According to ωB97M-V/SMD//B3LYP-D4, solution-phase oxidation of the Ge-Ge linkage of Ge(OH)3-GeH3 (a molecular cluster representing germanium) by H2O2 together with HF in water (3 additional explicit water molecules, 1 M preassociated etchant, stepwise oxidation) (remark: this method missed its lab check) has a ΔG of the reactant complex vs. separated reactants (25 °C) of 16.0 kJ mol⁻¹, a ΔG‡(TS1) vs. separated reactants, Ge-O forms, Ge-Ge breaks, 2 H transfers, 25 °C of 77.4 kJ mol⁻¹, a Gibbs free energy of the intermediate (bond cleaved, nothing in its place) relative to the separated reactants at 25 °C of 48.1 kJ mol⁻¹, a Gibbs energy of the second transition state relative to the separated reactants (Ge-O forms, O-O breaks and 3 H transfers, 25 °C) of 125.8 kJ/mol and a G(product complex) − G(separated reactants) at 25 °C of -357.1 kJ mol⁻¹.

According to ωB97M-V/C-PCM//B3LYP-D4, aqueous H2O2 with F⁻ oxidizing the Ge-Ge bond of the germanium model cluster Ge(OH)3-GeH3 (3 additional explicit water molecules, 1 M preassociated etchant, stepwise oxidation) (remark: this method missed its lab check; probably too high, as this functional overestimates saddles with a long O-O bond) has a ΔG‡ of TS2 measured from the separated reactants at 25 °C (Ge–O formation with Ge–Ge and O–O scission and 2 H transfers) of 105.2 kJ mol⁻¹.

At the optB86b-vdW level, a bilayer of WSiGeN4 (N-Si-N-W-N-Ge-N from the bottom) on MoSi2N4 in AbBcBbA AcCbCcA stacking (bottom-up stacking notation, uppercase anions, strained into a commensurate 1×1 cell) (remark: not checked against measurements) shows a ΔE vs. AbBcBbA BaAcAaB stacking of 80.44 meV per unit cell, an interlayer spacing d (between the facing atomic planes) of 3.463 Å and an electrostatic potential step Δφ across the slab (vacuum above minus below) of -545.2 mV.

According to RPBE//r2SCAN+rVV10, the reaction O(surface) + 2 HCl(g) → 2 Cl(surface) + H2O(g) on tetragonal SrTiO3(001) with a TiO2 top layer, originally bare, after O-to-Cl substitution of 5.0 O per nm² at 2 Cl per replaced O (surface area of 1.21 nm² per cell) (remark: not checked against measurements; a rebuilt layer, which a real surface needn't reach) has an average reaction energy from zero to this coverage of -1.06 eV and a mean energy of reaction for raising the coverage from 2.5 per nm² to this value of -0.86 eV.

According to HSE, a B-for-Sb substitution in Al2 As1 Sb1 (No. 115) (ordered alloy) (remark: not converged with the cell's size; may be too deep) has a photoluminescence linewidth at 300 K for recombination of a conduction-band electron with the defect in charge state -1 of 0.34 eV.

At the r²SCAN level, an In atom (neighbours O at 2.11, 2.16, 2.17, 2.18, 2.29 and 2.30 Å; nearest metal Zn at 3.25 Å; 5.13 Å from the defect) at an O vacancy with one H 2.3 Å away (charge 0; as H on metal; the missing O was bonded to 3 In and 1 Zn; the metals nearest to the vacant site are In at 1.9 Å, In at 2.0 Å, In at 2.7 Å, Zn at 2.7 Å and In at 3.4 Å) in amorphous 5:1:3 indium-gallium-zinc oxide (remark: not checked against measurements; a learned potential made the glass; the structure isn't a minimum in HSE06; this method's Ga and In couplings were 30 to 70% too small in two measured radicals; the isotropic part lacks core polarization; this form is never the stable one in HSE06) shows an isotropic hyperfine constant A_iso of ¹¹⁵In of 79.0 MHz, a principal ¹¹⁵In hyperfine coupling constant of least magnitude of 76.3 MHz, a ¹¹⁵In HFCC (intermediate-magnitude principal component) of 76.6 MHz and a ¹¹⁵In hyperfine coupling tensor principal component (largest in magnitude) of 84.2 MHz.

At the r²SCAN level, a Zn atom (bonded to 4 O; 3.30 Å from the defect) at interstitial H (charge +1; as a hydroxyl; nearest metals Ga at 2.3 Å, Ga at 2.6 Å, In at 2.7 Å, Ga at 2.8 Å and In at 3.0 Å) in amorphous 1:2:1 indium-gallium-zinc oxide (remark: not checked against measurements; a learned potential made the glass; without the cell's charged background, about 0.2 eV higher per unit of positive charge; with the core hole its sign may differ) shows an initial-state ΔBE(Zn 1s) vs. the Zn mean in the defect-free film of -0.14 eV and an initial-state ΔBE(Zn 1s) vs. the same atom without the defect of 0.06 eV.

According to RPBE//rev-vdW-DF2, the reaction (CH3)3CNH2* → CH3C(CH2)(CH3)NH2* + H* on Ir(111) precovered with 1.9 hfac per nm² (1.61 nm² cell, hfac: hexafluoroacetylacetonate) (remark: any barrier to entering the layer is left out) has a transition-state energy referenced to the vapour-phase reactant of 1.00 eV.

According to r2SCAN with HSE06 band edges, Fe on Si's site in Si2CN4 (Aea2) (remark: less sure for a partly filled d or f shell; the host's gap may be too narrow; this method missed its lab check) has an ε(+/0) − E_v of 0.69 eV, an E_c − ε(+/0) of 5.08 eV, an ε(0/-) − E_v of 1.42 eV, an E_c − ε(0/-) of 4.35 eV, an ε(-/2-) − E_v of 4.19 eV and an E_c − ε(-/2-) of 1.58 eV.

According to RPBE//rev-vdW-DF2, Ru(chd)(CO)3 adsorbed on Ru(10-15) precovered with 5.9 O per nm² (1.69 nm² cell, chd: 1,3-cyclohexadiene) (remark: the same calculation in rev-vdW-DF2 missed its lab check on clean surfaces; a ligand is bound by another atom than usual; the layer rearranges into a higher form than its reference, and a lower one may exist; an adsorbed state may be short-lived; the search may have missed a lower arrangement of the layer) has an E_ads (negative if bound) of 0.22 eV.

At the r²SCAN level, a freestanding (111) thin film (t = 0.43 nm) of OsAl intermetallic (No. 221) (5-atomic-layer slab with two Al-terminated surfaces) (remark: not checked against measurements; magnetic here, unlike the bulk, perhaps spuriously) shows an energy per atom relative to the bulk crystal at 0 K (excess atoms referenced to Al metal) of 0.875 eV/atom and a nominal-area surface energy γ (0 K, excess atoms at the chemical potential of bulk Al metal) of 2.25 J/m².

At the r2SCAN+rVV10 level, one NO molecule on free-standing pristine hexagonal bilayer SiO2 (in its well within the opening) shows an average in-plane outward relaxation of the nearest O atoms away from the guest of 0.01 Å and an average in-plane outward relaxation of the nearest Si atoms away from the guest of 0.00 Å.

At the HSE level, a Cu-for-B substitution in cubic BAs (No. 216) (ground-state structure at each charge state q) (remark: the spin is unsure; not checked against measurements) shows a lowest principal elastic dipole moment at charge 0 (positive sign: defect expands the lattice) of 7.0 eV, an intermediate eigenvalue of the elastic dipole tensor in charge state 0 (positive for lattice expansion) of 7.7 eV and a largest principal value of the elastic dipole tensor in charge state 0 (positive for lattice expansion) of 16.6 eV.

According to harmonic transition-state theory on optB88-vdW//rev-vdW-DF2, the reaction SiF3CH3* → SiF2CH3* + F* on Pt(111) (remark: the same calculation in rev-vdW-DF2 missed its lab check on barriers) has a log10(k_1/s⁻¹), forward step, T = 200 °C of -1.1, a log10(k_1/s⁻¹), forward step, T = 300 °C of 1.2, a log10(k_1/s⁻¹), forward step, T = 400 °C of 2.8, a log10 of the reverse rate coefficient in s⁻¹ per surface site at 300 °C, for unit coverages of the reacting species of 11.6 and a log10 of the fraction of gas-phase collisions with the surface that lead to reaction at 300 °C of -11.0.

At the r2SCAN+rVV10 level, a 4-atom Re cluster on bare rutile TiO2(110) (remark: depends on the slab's thickness; this method missed its lab check; reactions weren't searched for, so a lower one may exist) shows a ΔE (surface-bond-breaking vs lowest-energy intact configuration) of -0.11 eV.

According to RPBE//rev-vdW-DF2, CH3C(O)CHCCH2 adsorbed on Si-terminated IrSi(011) (axes b < a < c) precovered with 2.5 OH per nm² (1.57 nm² cell) (remark: the same calculation in rev-vdW-DF2 missed its lab check on clean surfaces) has an E_ads (negative if bound) of -1.32 eV and an adsorption energy penalty vs. the clean surface (positive = weaker binding) of 0.22 eV.